First-principles data

[DFT-HSE06] silver aluminate (AgAlO2) (R3m, No. 160): computed least direct gap = 3.21 eV, computed band gap with spin-orbit coupling = 2.53 eV; vs measured: AgAlO2 (β, cristobalite type): band gap 2.95 eV
[r²SCAN+rVV10] C10H14N2O8P2Zn2 (P21/c, No. 14): electrons per atom (filled shells, N 2p) = 3.7, band centre from the valence band top (filled shells, N 2p) = -4.33 eV, electrons per atom (filled shells, H 1s) = 0.7, band centre from the valence band top (filled shells, H 1s) = -5.22 eV, electrons per atom (filled shells, Zn 3d) = 9.9, band centre from the valence band top (filled shells, Zn 3d) = -3.86 eV